ScNi (#221) / r2SCAN meta-GGA / density of states within about 0.2 eV of the Fermi level 0.640 states/eV per atom / mean Fermi velocity 6.237 10⁵ m/s
CaCuAl, (100) slab, about 14 Å thick, orientation given in the ordered crystal's axes, with platinum in place of the outermost copper / DFT (PBEsol) (remark: doubtful) / density of states within about 0.2 eV of the Fermi level 0.560 states/eV per atom
CoNi3Al3 (Imm2), (110) surface, 10.5 Å film / BLYP / density of states within about 0.2 eV of the Fermi level 0.880 states/eV per atom / spin polarisation near the Fermi level -44.83 % / largest spin moment on one atom 1.173 μB
LiCaSn(11-20) slab (#187), 4.9 Å thick / mBEEF / density of states within about 0.2 eV of the Fermi level 0.445 states/eV per atom
BaPdSi3 (I4mm), (100) surface, 6.6 Å film / AM05 / density of states within about 0.2 eV of the Fermi level 0.561 states/eV per atom
TaNbMoP3 (Cm) / vdW-DF3-opt2 / density of states within about 0.2 eV of the Fermi level 0.397 states/eV per atom
ZrCuGa(11-20) slab (#187), 6.2 Å thick / r2SCAN meta-GGA / density of states within about 0.2 eV of the Fermi level 0.698 states/eV per atom
WRh2Co, (100) slab, ~8 Å thick ({0001} of the parent hexagonal lattice) / HISS / density of states within about 0.2 eV of the Fermi level 0.317 states/eV per atom / spin polarisation near the Fermi level -39.61 % / largest spin moment on one atom 2.085 μB
YNbSi (P4/nmm), (100) surface, 13.9 Å film / r2SCAN+SOC / density of states within about 0.2 eV of the Fermi level 0.952 states/eV per atom
Zr2Ti2C3N(11-20) slab (#166), 7.9 Å thick / vdW-DF3-opt1 / density of states within about 0.2 eV of the Fermi level 0.305 states/eV per atom
NbMo3 (#225) / r2SCAN+D3(BJ)-ATM / density of states within about 0.2 eV of the Fermi level 0.505 states/eV per atom / mean Fermi velocity 7.105 10⁵ m/s
BaAu2InSn, (100) slab, around 9 angstroms thick, outermost gold swapped out for platinum / DFT (PBEsol) (remark: doubtful) / density of states within about 0.2 eV of the Fermi level 0.675 states/eV per atom
ScPd2In2(0001) slab (#164), 5.5 Å thick / HSE06 hybrid DFT (remark: doubtful) / density of states within about 0.2 eV of the Fermi level 0.338 states/eV per atom
BaRhZn2 (R3m), (11-20) surface, 4.4 Å film / HSE06 hybrid DFT / density of states within about 0.2 eV of the Fermi level 0.335 states/eV per atom
CoCu3(010) slab (#12), 3.7 Å thick / WC / density of states within about 0.2 eV of the Fermi level 0.894 states/eV per atom / spin polarisation near the Fermi level -64.19 % / largest spin moment on one atom 1.901 μB
Mg4La2PtPd(010) slab (#38), 6.4 Å thick / DFT (PBEsol) / density of states within about 0.2 eV of the Fermi level 0.720 states/eV per atom
PtCu3 (#139) / MVS / density of states within about 0.2 eV of the Fermi level 0.300 states/eV per atom / mean Fermi velocity 8.254 10⁵ m/s
Nb3CN2(010) slab (#4), 15.6 Å thick / TASK / density of states within about 0.2 eV of the Fermi level 0.333 states/eV per atom
MnNi2, (001) slab, ≈11-Å-thick layer, film plane {100} in the underlying cubic frame, outermost Mn exchanged for Co / HSE06 hybrid DFT (remark: doubtful) / density of states within about 0.2 eV of the Fermi level 0.227 states/eV per atom
AuCu4 (#87) / r2SCAN+SOC / density of states within about 0.2 eV of the Fermi level 0.286 states/eV per atom
TaNiSi(100) slab (#62), 9.2 Å thick / DFT (PBEsol) / density of states within about 0.2 eV of the Fermi level 0.869 states/eV per atom
CaY2Ru (#123) / HISS / density of states within about 0.2 eV of the Fermi level 0.453 states/eV per atom
Zr3Sn (Cmcm), (001) surface, 10.3 Å film / r2SCAN meta-GGA / density of states within about 0.2 eV of the Fermi level 1.176 states/eV per atom
FeCoNi2 (P-3m1), (10-10) surface, 8.5 Å film / HISS / density of states within about 0.2 eV of the Fermi level 0.267 states/eV per atom / spin polarisation near the Fermi level -6.42 % / largest spin moment on one atom 3.291 μB
PdSnSe3 (#11) / v2-sregTM / density of states within about 0.2 eV of the Fermi level 0.415 states/eV per atom
HfZr2N(100) slab (#36), 4.8 Å thick / r2SCAN+SOC / density of states within about 0.2 eV of the Fermi level 0.912 states/eV per atom
TiV2Mo (#225) / DFT (PBEsol) / density of states within about 0.2 eV of the Fermi level 1.753 states/eV per atom / mean Fermi velocity 3.671 10⁵ m/s
RuPt2Al4 (R-3m), (11-20) surface, 10.5 Å film / DFT (PBEsol) / density of states within about 0.2 eV of the Fermi level 0.446 states/eV per atom
La6Ag5Al(010) slab (#65), 8.0 Å thick / HSE06 hybrid DFT / density of states within about 0.2 eV of the Fermi level 0.760 states/eV per atom
Nb2VAu(110) slab (#123), 11.4 Å thick / r2SCAN meta-GGA (remark: doubtful) / density of states within about 0.2 eV of the Fermi level 0.845 states/eV per atom
VSn3S3Se5 (#6), nanosheet, number of layers: 2 / rVV10 / density of states within about 0.2 eV of the Fermi level 0.288 states/eV per atom / spin polarisation near the Fermi level 56.22 % / largest spin moment on one atom 0.881 μB
BaAg2Bi2(100) slab (#129), 7.4 Å thick / DFT (PBEsol) / density of states within about 0.2 eV of the Fermi level 0.497 states/eV per atom